[r2SCAN] Ge(110) with a LaRh2 overlayer: energy per unit interface area = -0.32 J/m2